Relaxed structures from a DFT study of interstitial Ga near the interface of amorphous HfO2 on amorphous In3GaZn2O8

They can include metastable forms and reference structures, such as a clean host or a free molecule. Learned potentials proposed many of the starting structures, and made any amorphous part.

A periodic cell (Ga11Hf40In30O160Zn20, charge +3), relaxed in HSE06:
261
Lattice="11 0 0 0 11 0 0 0 26.6804" pbc="T T T"
O 5.911 8.198 0.094
In 1.674 9.378 0.183
O 4.395 4.881 0.518
Ga 3.102 6.212 0.464
O 5.058 10.743 0.482
O 3.324 8.06 0.577
Ga 0.787 4.113 0.728
In 9.417 1.845 0.894
O 10.518 5.46 0.895
O 0.315 7.966 1.056
Zn 5.094 1.586 1.17
O 6.973 5.369 1.527
O 7.456 9.57 1.491
O 8.895 7.318 1.601
Zn 6.937 7.42 1.584
O 1.987 5.471 1.698
In 9.59 9.432 1.735
O 0.658 10.355 1.845
In 4.732 9.202 1.902
In 1.866 1.052 1.977
O 0.755 2.831 2.047
Zn 5.548 4.173 2.092
Zn 7.169 0.311 2.349
O 6.439 2.331 2.341
In 8.871 5.209 2.34
Ga 0.562 6.603 2.273
O 9.184 0.439 2.43
O 3.641 1.984 2.528
O 9.17 3.18 2.735
O 3.065 10.245 2.799
O 5.081 7.331 2.906
O 1.776 7.46 3.388
O 5.737 10.488 3.45
O 10.531 5.863 3.597
In 3.271 6.134 3.577
In 1.378 9.404 3.681
O 4.765 4.686 3.808
O 10.204 9.183 3.849
Zn 4.161 0.469 3.851
Zn 7.622 2.523 3.869
In 0.134 3.515 3.985
Zn 3.542 3.117 4.166
O 0.707 1.319 4.305
O 8.031 5.611 4.308
In 9.875 0.255 4.466
O 2.097 4.383 4.606
In 6.046 6.463 4.623
In 9.332 7.39 4.624
O 7.366 8.115 4.67
O 7.895 0.689 4.851
In 6.639 9.884 5.275
O 3.476 1.458 5.372
O 3.646 6.919 5.589
O 7.162 3.128 5.675
O 9.983 3.698 5.655
O 1.786 9.515 5.726
Ga 8.259 4.604 5.884
O 4.654 9.803 6.131
In 1.473 0.95 6.273
O 6.36 5.564 6.411
Ga 3.27 8.565 6.441
O 10.514 0.037 6.49
In 2.6 5.279 6.494
O 9.936 7.852 6.526
Ga 4.286 0.498 6.843
In 7.636 1.398 6.907
Zn 5.623 3.679 6.937
Zn 0.234 9.187 6.973
O 7.367 10.341 7.161
O 5.585 1.63 7.356
O 8.864 5.263 7.491
O 3.902 4.239 7.581
O 0.984 5.494 7.625
In 10.601 3.914 7.748
O 2.781 0.287 7.822
O 0.868 2.19 7.909
Ga 9.17 7.011 7.944
O 9.068 2.304 8.045
Zn 6.38 6.086 8.235
O 2.797 8.132 8.157
In 10.279 0.577 8.585
O 7.571 7.57 8.721
O 6.362 4.102 8.847
O 0.487 9.79 8.827
Zn 1.466 6.767 9.071
In 7.036 9.662 9.082
O 10.401 7.034 9.311
Zn 5.426 1.311 9.399
Zn 2.128 1.958 9.38
In 2.645 9.789 9.502
O 4.991 10.384 9.541
O 7.296 1.22 9.69
In 4.362 4.459 9.66
O 9.047 10.043 9.714
In 8.034 3.343 9.76
O 10.04 4.218 9.823
O 3.998 2.44 9.894
O 5.302 6.432 9.878
O 2.692 5.688 10.274
Ga 10.499 8.819 10.262
O 10.414 1.209 10.526
O 2.312 0.448 10.709
O 1.325 8.077 10.691
Ga 9.8 5.913 10.798
In 7.033 7.078 11.04
O 6.641 9.093 11.132
In 8.509 0.579 11.249
O 1.662 2.968 11.196
O 8.021 5.278 11.174
In 3.818 7.191 11.189
O 9.165 7.679 11.348
O 3.565 9.159 11.531
Ga 5.159 10.133 11.532
In 10.613 3.033 11.602
Zn 0.76 0.392 11.833
O 8.505 2.696 11.766
In 3.569 1.906 11.928
O 4.077 4.091 12.074
In 2.045 4.793 12.113
O 10.811 9.7 12.087
O 5.432 0.879 12.21
O 10.892 5.246 12.171
O 5.439 6.777 12.588
In 1.334 8.345 12.785
Zn 8.06 4.213 12.899
O 8.055 10.697 13.017
In 9.138 8.814 13.108
O 10.847 1.535 13.159
O 2.624 6.625 13.174
Ga 5.001 5.108 13.263
O 2.639 1.016 13.585
O 5.198 9.859 13.676
O 6.407 4.098 13.792
O 10.717 7.507 13.861
O 1.256 3.964 13.958
O 7.74 7.775 14.125
Zn 5.878 8.07 14.058
Hf 6.37 0.404 14.205
O 9.206 4.613 14.408
Hf 10.976 5.598 14.369
Zn 3.386 10.371 14.374
Zn 9.796 0.781 14.691
Hf 1.206 2.059 14.683
O 2.224 8.783 14.688
O 4.337 5.315 14.995
O 5.221 1.936 15.078
Hf 3.156 6.998 15.334
O 0.515 0.009 15.395
O 8.096 0.431 15.376
Zn 8.278 6.748 15.593
O 10.453 2.476 15.674
O 4.876 8.013 15.735
Hf 5.849 3.907 15.752
O 1.487 5.954 15.835
O 2.471 2.405 16.243
O 5.864 10.766 16.199
O 9.995 5.963 16.257
O 7.5 2.801 16.365
Hf 9.24 3.892 16.425
O 6.985 5.438 16.398
O 3.145 10.701 16.36
Hf 1.336 9.764 16.656
Hf 4.344 1.246 16.808
O 7.619 7.935 17.113
Hf 7.809 0.912 17.29
O 4.699 3.427 17.345
O 2.501 7.834 17.32
O 10.804 8.285 17.349
Hf 5.822 8.97 17.299
O 0.106 4.136 17.616
Hf 0.591 6.391 17.64
O 9.52 10.684 17.656
Hf 1.966 3.306 17.931
O 8.632 4.658 18.234
O 5.942 1.295 18.283
O 9.205 2.054 18.313
Hf 9.062 8.818 18.337
Hf 7.068 6.022 18.372
O 5.274 7.324 18.418
O 7.258 10.079 18.522
O 1.332 10.644 18.491
O 3.355 1.897 18.663
O 2.139 5.195 18.719
O 4.601 9.796 18.786
O 0.845 2.108 19.102
Hf 3.465 8.072 19.182
Hf 10.458 0.539 19.282
Hf 5.207 2.998 19.376
Hf 10.031 3.678 19.448
O 6.068 4.758 19.436
O 8.316 7.201 19.533
O 10.651 5.89 19.551
O 1.429 7.732 19.8
O 10.106 9.436 19.938
Hf 2.543 0.591 20.029
Hf 6.192 0 20.135
O 6.76 2.217 20.5
O 3.615 6.601 20.57
O 4.504 1.058 20.725
Hf 1.503 5.792 20.651
O 9.836 1.967 20.765
O 8.693 4.487 20.773
O 2.901 9.63 20.763
O 0.694 0.14 21.004
O 4.229 3.728 21.041
O 0.5 4.009 21.036
O 7.919 10.826 21.096
Hf 9.287 6.356 21.154
Hf 0.651 9.065 21.26
O 2.272 1.946 21.59
O 5.772 9.628 21.696
Hf 7.445 3.386 21.937
O 0.104 6.964 21.968
Hf 0.345 2.146 22.056
Hf 4.4 5.52 22.094
O 8.005 7.631 22.165
O 6.413 5.152 22.389
Hf 4.058 2.212 22.527
O 2.311 5.69 22.562
Hf 3.933 9.321 22.587
Hf 7.799 9.609 22.587
O 10.013 9.389 22.742
O 1.941 8.607 22.875
O 8.907 5.381 23.088
O 4.674 7.383 23.135
O 3.95 0.218 23.167
O 6.08 2.315 23.185
O 8.675 2.664 23.399
O 4.069 4.097 23.533
O 0.504 0.677 23.695
Hf 7.289 6.504 23.731
O 0.265 3.231 23.823
Hf 1.372 6.901 23.819
O 8.402 10.868 24.193
O 6.827 8.469 24.393
O 3.043 2.032 24.505
Hf 9.613 4.214 24.594
Hf 10.322 10.232 24.556
Hf 7.295 1.729 24.746
O 6.058 0.059 24.81
O 3.816 9.34 24.785
O 10.964 5.926 24.915
O 5.765 5.817 25.017
Hf 4.739 7.61 25.225
O 0.522 8.543 25.212
Hf 4.123 0.352 25.251
Hf 1.005 1.89 25.257
O 2.935 6.381 25.269
Hf 3.909 3.803 25.459
O 8.434 6.162 25.476
O 7.93 3.496 25.652
O 5.147 2.309 25.989
O 10.695 0.557 26.144
O 9.145 9.088 26.094
Hf 7.137 9.854 26.107
O 2.062 3.56 26.218
O 10.516 3.121 26.285
Zn 6.946 5.013 26.337
Hf 10.013 7.169 26.293
O 2.346 0.403 26.493
O 7.79 0.866 26.624

A periodic cell (Ga11Hf40In30O160Zn20, charge +3), relaxed in HSE06:
261
Lattice="11 0 0 0 11 0 0 0 26.6804" pbc="T T T"
O 5.968 8.22 0.003
In 1.772 9.269 0.015
O 7.785 0.816 0.077
O 4.287 5.072 0.495
Ga 2.73 6.291 0.464
O 1.006 7.3 0.527
O 3.458 8.057 0.527
O 5.026 10.815 0.577
Ga 0.769 4.032 0.778
In 9.47 1.874 0.93
O 10.387 5.294 0.88
Zn 5.045 1.692 1.218
O 7.047 5.614 1.533
O 7.515 9.383 1.5
Zn 6.791 7.535 1.687
O 9.633 7.466 1.695
In 9.616 9.543 1.737
O 0.685 10.062 1.698
O 1.91 5.276 1.823
In 1.829 0.917 1.909
In 4.634 9.258 1.923
O 0.6 2.624 1.98
Zn 5.471 4.402 1.999
Zn 7.133 0.26 2.1
Ga 0.388 6.562 2.189
O 6.335 2.606 2.305
In 8.849 5.115 2.401
O 9.145 0.45 2.452
O 3.538 1.973 2.514
O 9.116 3.116 2.796
O 5.033 7.413 2.925
O 2.989 10.268 2.874
O 1.652 7.454 3.242
O 5.753 10.583 3.368
O 10.512 5.745 3.632
In 3.128 6.108 3.552
In 1.326 9.365 3.729
Zn 4.146 0.511 3.844
O 4.707 4.766 3.772
Zn 7.467 2.479 3.853
O 10.193 9.253 3.924
In 0.119 3.468 3.986
Zn 3.531 3.135 4.112
O 0.682 1.271 4.305
O 7.99 5.627 4.315
In 9.817 0.293 4.518
O 2.06 4.333 4.631
In 5.977 6.489 4.628
In 9.326 7.396 4.596
O 7.349 8.135 4.56
O 7.84 0.721 4.876
In 6.632 9.905 5.214
O 3.469 1.478 5.372
O 3.547 6.921 5.545
O 7.116 3.142 5.685
O 9.962 3.64 5.663
O 1.757 9.489 5.754
Ga 8.266 4.577 5.857
O 4.634 9.803 6.061
In 1.466 0.941 6.275
O 6.293 5.607 6.411
Ga 3.255 8.562 6.444
O 10.494 0.044 6.518
In 2.58 5.257 6.499
O 9.904 7.841 6.511
Ga 4.279 0.49 6.819
In 7.603 1.398 6.937
Zn 5.606 3.694 6.937
Zn 0.189 9.183 6.978
O 7.324 10.327 7.136
O 5.558 1.627 7.365
O 8.843 5.25 7.467
O 3.887 4.237 7.593
O 0.963 5.489 7.626
In 10.585 3.902 7.748
O 2.78 0.261 7.804
O 0.866 2.184 7.913
Ga 9.156 6.992 7.935
O 9.053 2.3 8.056
Zn 6.353 6.1 8.233
O 2.824 8.118 8.166
In 10.275 0.577 8.595
O 7.567 7.563 8.723
O 6.353 4.107 8.844
O 0.482 9.779 8.827
Zn 1.464 6.759 9.071
In 7.026 9.652 9.068
O 10.391 7.027 9.299
Zn 5.404 1.294 9.397
Zn 2.12 1.963 9.388
In 2.643 9.781 9.5
O 4.978 10.367 9.543
O 7.279 1.212 9.676
In 4.36 4.456 9.668
O 9.038 10.04 9.705
In 8.021 3.346 9.761
O 10.031 4.215 9.821
O 3.991 2.437 9.898
O 5.299 6.431 9.889
O 2.69 5.682 10.275
Ga 10.496 8.812 10.258
O 10.404 1.204 10.534
O 2.308 0.442 10.703
O 1.324 8.067 10.684
Ga 9.799 5.91 10.794
In 7.034 7.078 11.044
O 6.64 9.092 11.127
In 8.491 0.573 11.239
O 1.656 2.962 11.198
O 8.021 5.277 11.176
In 3.815 7.187 11.194
O 9.17 7.678 11.345
O 3.559 9.155 11.55
Ga 5.156 10.126 11.535
In 10.605 3.029 11.605
Zn 0.76 0.391 11.834
O 8.495 2.691 11.762
In 3.571 1.902 11.93
O 4.078 4.087 12.075
In 2.045 4.787 12.112
O 10.817 9.695 12.082
O 5.435 0.873 12.208
O 10.892 5.239 12.168
O 5.441 6.774 12.592
In 1.347 8.347 12.782
Zn 8.062 4.213 12.899
O 8.057 10.693 13.012
In 9.148 8.813 13.105
O 10.854 1.534 13.163
O 2.628 6.619 13.171
Ga 5.004 5.103 13.267
O 2.645 1.014 13.584
O 5.21 9.858 13.684
O 6.409 4.089 13.789
O 10.728 7.507 13.856
O 1.263 3.961 13.96
O 7.75 7.765 14.112
Zn 5.89 8.067 14.056
Hf 6.383 0.402 14.209
O 9.216 4.609 14.404
Hf 10.986 5.598 14.365
Zn 3.397 10.373 14.376
Zn 9.811 0.774 14.696
Hf 1.218 2.057 14.688
O 2.239 8.781 14.688
O 4.348 5.311 15.001
O 5.23 1.93 15.082
Hf 3.171 7 15.336
O 0.535 0.008 15.4
O 8.112 0.412 15.377
Zn 8.291 6.744 15.584
O 10.461 2.469 15.676
O 4.894 8.011 15.736
Hf 5.861 3.897 15.754
O 1.5 5.955 15.827
O 2.486 2.397 16.249
O 5.885 10.772 16.211
O 10.008 5.959 16.253
O 7.516 2.789 16.36
Hf 9.251 3.889 16.421
O 7.006 5.427 16.391
O 3.165 10.701 16.361
Hf 1.358 9.762 16.661
Hf 4.368 1.242 16.822
O 7.639 7.932 17.102
Hf 7.829 0.901 17.294
O 2.525 7.831 17.318
O 10.825 8.279 17.344
Hf 5.843 8.969 17.297
O 4.722 3.414 17.351
O 0.125 4.128 17.612
Hf 0.607 6.385 17.629
O 9.545 10.679 17.658
Hf 1.984 3.295 17.935
O 8.645 4.645 18.232
O 5.974 1.297 18.305
O 9.218 2.042 18.325
Hf 9.082 8.812 18.332
Hf 7.085 6.017 18.363
O 5.298 7.329 18.418
O 7.279 10.069 18.52
O 1.361 10.634 18.499
O 3.379 1.895 18.678
O 2.168 5.19 18.709
O 4.62 9.803 18.781
O 0.86 2.1 19.104
Hf 3.494 8.077 19.186
Hf 10.479 0.528 19.29
Hf 5.232 2.997 19.398
Hf 10.045 3.663 19.444
O 6.075 4.765 19.429
O 10.675 5.883 19.539
O 8.346 7.185 19.511
O 1.459 7.73 19.793
O 10.133 9.425 19.935
Hf 2.58 0.58 20.041
Hf 6.212 10.993 20.145
O 6.773 2.24 20.544
Hf 1.531 5.783 20.626
O 3.651 6.611 20.58
O 4.532 1.053 20.749
O 9.863 1.959 20.776
O 8.711 4.467 20.774
O 2.94 9.625 20.773
O 0.727 0.133 21.005
O 0.528 4.005 21.017
O 4.259 3.724 21.071
Hf 9.307 6.339 21.137
O 7.947 10.842 21.075
Hf 0.693 9.061 21.246
O 2.311 1.936 21.602
O 5.801 9.616 21.698
O 0.12 6.965 21.949
Hf 0.385 2.15 22.045
Hf 7.469 3.4 21.982
Hf 4.422 5.518 22.105
O 8.031 7.62 22.115
O 6.428 5.16 22.395
O 2.327 5.661 22.533
Hf 4.086 2.211 22.564
Hf 3.98 9.307 22.619
Hf 7.88 9.602 22.564
O 10.022 9.415 22.725
O 1.986 8.589 22.855
O 8.903 5.363 23.087
O 3.997 0.208 23.203
O 6.102 2.313 23.246
O 4.707 7.373 23.199
O 8.668 2.669 23.468
O 4.089 4.112 23.57
O 0.531 0.677 23.684
Hf 7.321 6.534 23.724
O 0.286 3.229 23.802
Hf 1.376 6.875 23.762
O 8.413 10.891 24.229
O 7.016 8.517 24.327
O 3.068 2.033 24.528
Hf 9.637 4.209 24.614
Hf 10.336 10.264 24.55
Hf 7.285 1.748 24.822
O 3.834 9.324 24.826
O 6.082 0.055 24.897
O 10.993 5.883 24.856
O 5.833 5.832 25.037
O 0.506 8.564 25.102
Hf 1.024 1.894 25.242
O 2.887 6.358 25.235
Hf 4.146 0.356 25.287
Hf 4.664 7.519 25.314
Hf 3.906 3.863 25.505
O 8.509 6.199 25.471
O 7.954 3.499 25.746
O 5.159 2.363 26.015
Hf 7.213 9.767 26.042
O 10.715 0.556 26.15
O 9.228 9.074 26.118
O 10.532 3.082 26.232
O 2.064 3.538 26.251
Hf 10.136 7.158 26.256
Zn 7.048 5.09 26.353
O 2.349 0.351 26.484

A periodic cell (Ga11Hf40In30O160Zn20, charge +2, net moment 1 μB), relaxed in HSE06:
261
Lattice="11 0 0 0 11 0 0 0 26.6804" pbc="T T T"
Ga 2.33 6.619 0.138
O 5.801 8.283 0.141
In 1.376 9.541 0.166
O 3.121 8.303 0.399
O 5.024 10.895 0.518
O 3.786 5.518 0.59
Ga 0.68 3.912 0.802
In 9.629 1.546 0.856
O 10.465 5.354 0.885
O 0.143 7.901 1.121
Zn 5.087 1.724 1.201
O 0.696 2.097 1.19
O 7.524 9.622 1.394
O 6.888 5.107 1.49
Zn 6.756 7.162 1.454
O 8.693 7.204 1.505
In 4.696 9.239 1.826
In 9.54 9.248 1.87
O 0.696 10.211 2.052
Ga 0.558 6.346 2.247
In 1.888 0.918 2.309
In 8.819 5.197 2.35
Zn 7.212 0.234 2.406
O 1.437 4.574 2.443
O 9.23 0.331 2.499
O 6.589 2.114 2.529
O 3.678 1.935 2.635
In 3.595 5.9 2.618
Zn 5.996 3.899 2.654
O 9.4 3.206 2.784
O 5.204 7.315 2.795
O 3.131 10.149 2.948
O 2.036 7.142 3.057
O 5.822 10.369 3.499
O 10.423 6.011 3.662
In 1.497 9.018 3.657
O 4.674 4.625 3.828
Zn 4.295 0.404 3.911
O 10.234 9.061 3.919
Zn 7.994 2.384 3.956
In 0.171 3.721 4.049
O 0.757 1.473 4.157
Zn 3.478 3.078 4.224
O 7.857 5.57 4.247
In 10.079 0.165 4.463
In 5.84 6.533 4.756
In 9.245 7.368 4.763
O 8.097 0.619 4.941
O 7.293 8.046 4.901
O 1.967 3.733 5.238
O 3.581 1.39 5.395
In 6.7 9.897 5.361
O 7.17 3.069 5.647
O 3.85 6.89 5.642
O 9.914 3.776 5.668
O 1.833 9.104 5.671
Ga 8.15 4.637 5.878
In 1.571 1.487 6.214
O 4.71 9.786 6.231
O 10.822 0.175 6.439
In 2.693 5.306 6.448
O 6.361 5.473 6.438
Ga 3.379 8.481 6.492
O 9.896 8.031 6.591
Ga 4.284 0.464 6.915
In 7.678 1.419 6.94
Zn 0.369 9.26 6.944
Zn 5.612 3.617 6.984
O 7.44 10.37 7.221
O 5.609 1.606 7.391
O 8.862 5.393 7.436
O 1.037 5.634 7.545
O 3.92 4.253 7.634
In 10.609 4.075 7.715
O 2.718 0.404 7.805
O 0.88 2.372 7.982
Ga 9.172 7.125 7.974
O 9.119 2.334 8.051
Zn 6.447 6.061 8.25
O 2.899 8.168 8.242
In 10.406 0.648 8.543
O 7.558 7.606 8.762
O 0.53 9.825 8.828
O 6.402 4.091 8.872
Zn 1.502 6.822 9.049
In 7.067 9.717 9.124
O 10.42 7.072 9.321
Zn 5.468 1.357 9.433
Zn 2.175 2.029 9.394
In 2.675 9.873 9.482
O 4.991 10.434 9.549
O 7.335 1.217 9.707
In 4.388 4.496 9.683
O 9.1 10.075 9.718
In 8.083 3.347 9.76
O 10.057 4.282 9.804
O 4.041 2.479 9.925
O 5.33 6.443 9.88
O 2.705 5.727 10.277
Ga 10.536 8.859 10.26
O 10.474 1.253 10.502
O 2.345 0.503 10.716
O 1.333 8.101 10.703
Ga 9.813 5.958 10.802
In 7.049 7.112 11.043
In 3.831 7.251 11.139
O 6.638 9.129 11.145
In 8.593 0.595 11.242
O 1.697 3.019 11.213
O 8.039 5.311 11.183
O 9.174 7.717 11.353
O 3.567 9.204 11.545
Ga 5.16 10.176 11.542
In 10.65 3.077 11.584
Zn 0.798 0.425 11.835
O 8.55 2.721 11.761
In 3.593 1.956 11.949
O 4.094 4.133 12.083
In 2.067 4.849 12.121
O 10.829 9.744 12.093
O 5.451 0.922 12.217
O 10.907 5.279 12.17
O 5.438 6.825 12.574
In 1.353 8.382 12.784
Zn 8.071 4.236 12.889
O 8.082 10.73 13.007
O 10.862 1.564 13.141
In 9.155 8.845 13.11
O 2.632 6.662 13.186
Ga 5.019 5.159 13.26
O 2.65 1.04 13.58
O 5.212 9.899 13.67
O 6.417 4.135 13.785
O 10.731 7.54 13.858
O 1.266 3.996 13.958
Zn 5.889 8.109 14.042
O 7.749 7.8 14.115
Hf 6.384 0.444 14.194
O 9.214 4.639 14.399
Hf 10.984 5.63 14.365
Zn 3.4 10.401 14.376
Zn 9.812 0.793 14.673
Hf 1.212 2.088 14.67
O 2.234 8.819 14.686
O 4.339 5.342 14.988
O 5.22 1.963 15.066
Hf 3.162 7.029 15.325
O 0.533 0.033 15.382
O 8.107 0.46 15.358
O 10.46 2.49 15.649
Zn 8.274 6.755 15.578
Hf 5.841 3.932 15.745
O 4.884 8.047 15.714
O 1.492 5.984 15.827
O 2.486 2.414 16.226
O 9.997 5.987 16.245
O 5.878 10.8 16.189
O 7.497 2.827 16.339
Hf 9.249 3.903 16.408
O 6.959 5.473 16.385
O 3.165 10.718 16.362
Hf 1.349 9.788 16.652
Hf 4.354 1.271 16.806
O 7.62 7.952 17.094
Hf 7.814 0.936 17.271
O 4.695 3.448 17.341
O 2.513 7.87 17.299
O 10.807 8.313 17.32
Hf 5.83 8.993 17.281
O 0.12 4.148 17.587
Hf 0.59 6.42 17.629
O 9.526 10.712 17.617
Hf 1.985 3.325 17.908
O 8.624 4.683 18.194
O 5.945 1.319 18.279
O 9.225 2.088 18.251
Hf 9.061 8.851 18.302
Hf 7.064 6.04 18.361
O 5.272 7.347 18.389
O 7.269 10.109 18.487
O 1.349 10.663 18.486
O 3.367 1.915 18.666
O 2.151 5.212 18.692
O 4.643 9.816 18.793
O 0.877 2.129 19.078
Hf 10.483 0.568 19.243
Hf 3.468 8.095 19.169
Hf 5.204 3.018 19.394
Hf 10.036 3.689 19.419
O 6.045 4.792 19.427
O 10.63 5.892 19.506
O 8.299 7.24 19.531
O 1.414 7.729 19.734
O 10.108 9.484 19.881
Hf 6.167 0.014 20.106
Hf 2.547 0.644 20.065
O 6.771 2.247 20.483
Hf 1.476 5.783 20.602
O 3.613 6.641 20.555
O 4.504 1.075 20.743
O 9.855 1.965 20.694
O 8.652 4.495 20.693
O 2.89 9.643 20.72
O 0.693 0.155 20.999
O 0.462 4.018 21.015
O 4.221 3.718 21.061
Hf 9.236 6.343 21.141
O 7.888 10.781 21.065
Hf 0.648 9.084 21.179
O 2.257 1.964 21.655
O 5.747 9.614 21.684
Hf 7.463 3.414 21.93
O 0.062 6.957 21.887
Hf 0.304 2.139 22.099
Hf 4.353 5.527 22.093
O 7.946 7.557 22.206
O 6.35 5.114 22.427
O 2.26 5.696 22.491
Hf 7.737 9.529 22.52
Hf 4.059 2.239 22.608
Hf 3.914 9.292 22.569
O 10.022 9.329 22.631
O 1.9 8.627 22.822
O 8.82 5.307 23.023
O 3.876 0.215 23.149
O 4.681 7.342 23.144
O 6.121 2.3 23.162
O 8.833 2.554 23.206
O 4.012 4.129 23.558
Hf 1.241 6.917 23.701
O 0.452 0.693 23.758
O 0.369 3.235 23.815
Hf 7.204 6.429 23.8
O 8.378 10.752 24.098
O 6.737 8.424 24.426
Hf 9.663 4.165 24.509
Hf 10.319 10.12 24.456
Hf 7.469 1.644 24.581
O 3.207 2.081 24.682
O 3.861 9.313 24.685
O 10.88 5.908 24.847
O 6.038 0.202 24.892
O 2.821 6.469 25.026
O 5.629 5.75 25.148
Hf 4.059 0.243 25.244
O 0.468 8.454 25.165
O 7.862 3.482 25.317
Hf 4.661 7.573 25.277
Hf 1.046 1.84 25.406
Hf 3.778 4.117 25.529
O 8.35 6.094 25.461
O 9.076 8.972 25.937
O 10.342 2.992 26.117
O 1.921 3.727 26.145
Hf 7.168 9.853 26.072
O 10.789 0.21 26.165
Hf 9.895 7.094 26.257
O 2.349 0.341 26.389
Zn 6.671 4.517 26.351
O 7.934 0.864 26.485
O 5.154 3.077 26.49
